[MACE-MPA-0 (machine-learned potential)] Pb2NbSnO6 [Pmm2]: volume = 16.1 Å³ per atom
[GGA-PBE] trigonal Ba2ZrVS6 [P-3m1, no. 164], biaxially strained by -1.5% in the (11-20) plane: volume = 23.6 Å³ per atom
[GGA-PBE] tetragonal MgZn5P4 [P-42m, no. 111]: volume = 19.1 Å³ per atom
[PBE+D3(BJ)] Hf3ZrSe8 [P2/m], +0.75% biaxial strain in the (100) plane: volume = 24.6 Å³ per atom
[LDA] CoNiCuAl3 [Cmcm]: volume = 11.8 Å³ per atom
[LDA] famatinite-type Cu3AsSe4, biaxially strained by +1% in the (001) plane: volume = 20.6 Å³ per atom
[GGA-PBE] maslovite (PtBiTe): volume = 25.8 Å³ per atom
[PBE+D3(BJ)] epsilon-InSe: volume = 29.3 Å³ per atom
[GGA-PBEsol] SrFe2P2 [I4/mmm]: volume = 15.9 Å³ per atom
[PET-MAD-S 1.6+D3(BJ) (machine-learned potential)] tetragonal CdSnO2 [P4/nmm, no. 129]: volume = 15.9 Å³ per atom
[r2SCAN+SOC] cubic AuGa3 [Pm-3n, no. 223], at a pressure of 2.5 GPa: volume = 17.0 Å³ per atom
[GGA-PBE] rhombohedral ZnHfO3 [R3c, no. 161], biaxially strained by +2% in the (11-20) plane: volume = 12.2 Å³ per atom